With r²SCAN+rVV10, we obtain for trigonal Mg2SCl2 (P-3m1) an E_exf of 12.5 meV/Å^2, an energy of exfoliation of 29 meV per atom, an IE (monolayer) of 7.09 eV and an E_vac − E_CBM (monolayer) of 2.32 eV.